First-principles data

[HSE06 (partly with r2SCAN force constants) + T-matrix and Boltzmann transport] 3C-SiC (F-43m), Cl on C's site, charge +2, 1 unpaired electron, no free-carrier scattering, 1e20 defects/cm³ (remark: the same calculation in r2SCAN missed its lab check on dopants that give free carriers; the defect's scattering is probably a little low; leaves out scattering by the defect's spin or reorientation; may not be converged in the phonon mesh; from a small supercell, whose images affect the defect strongly): phonon thermal conductivity degradation (T = 300 K) = 53 %, 1/κ_defective − 1/κ_pristine at 300 K = 2.1 m K/kW